With r²SCAN with spin–orbit coupling, we obtain for Ca₃Co₄P₄ (I4̄3m, no. 217) a spin contribution to the magnetization of 0.14 T.
With r2SCAN meta-GGA, we obtain for CoAl₂Si₂ (C2/m, no. 12) an imaginary dielectric function ε_2 (interband only) at 0.5 eV of 27, an imaginary dielectric function ε_2 (interband only) at 0.75 eV of 29, an imaginary dielectric function ε_2 (interband only) at 1 eV of 26, an imaginary dielectric function ε_2 (interband only) at 1.25 eV of 24, an imaginary dielectric function ε_2 (interband only) at 1.5 eV of 24 and an imaginary dielectric function ε_2 (interband only) at 2 eV of 27.
Calculations on C₈H₄₀N₄O₁₆P₄ (P2₁/c, no. 14) with HSE06 hybrid DFT yield a calculated minimum direct band gap of 7.92 eV and a calculated band gap including spin-orbit coupling of 7.81 eV.
Calculations on RaMg₂Sb₂ (P3̄m1, no. 164) with r²SCAN+rVV10 yield a valence-band hole effective mass within the ab plane of 0.44 m_0 and a c-axis hole mass m_h,c of 0.79 m_0.
With r2SCAN meta-GGA, we obtain for Tl₃Sr₂PaO₆ (C2/m, no. 12) an atomic volume of 18.7 Å3/atom.
Calculations on double perovskite Eu₂NiMnO₆ with HSE06 hybrid DFT yield a calculated E_gap of 2.20 eV.
Calculations on Cr₂MnC₂ (Cmcm, no. 63) with r2SCAN meta-GGA yield a product of resistivity and electron mean free path along the least favourable axis of 28.6 ×10⁻¹⁶ Ω m².
Calculations on FrCuF₃ (P4/mbm, no. 127) with r²SCAN shifted to the HSE06 gap yield a long-wavelength limit of the optical refractive index n_∞ of 1.62, a high-frequency dielectric constant of 2.62, a n at 589 nm of 1.64, an optical anisotropy Δn in the long-wavelength limit of 0.121, a birefringence value (Δn) at λ = 589 nm of 0.143 and an Abbe coefficient of 40.
Calculations on TlSrLaCuO₅ (P4mm, no. 99) with r2SCAN meta-GGA yield an electron eff. mass (ab plane) of 0.98 m_0 and an electron effective mass along c of 25 m_0.
With r²SCAN+U, we obtain for Cs2Cu3SnF12 (R-3m) an average Bader volume per Cs atom of 37.9 Å³, an average Bader volume per Cu atom of 9.1 Å³, an average Bader volume per Sn atom of 9.3 Å³ and an average Bader volume per F atom of 15.1 Å³.
With r2SCAN meta-GGA, we obtain for Pd₂Au₂Zn₇ (C2/m, no. 12) an atomic volume of 15.5 Å3/atom.
With r2SCAN meta-GGA, we obtain for Ti₆In₂C (Fm3̄m, no. 225) a 400–700 nm absorption cross section per volume of a sphere in water in the small-particle limit of 14 μm²/μm³ and a 700–1350 nm absorption cross section per volume of a sphere in water in the small-particle limit of 4.6 μm²/μm³.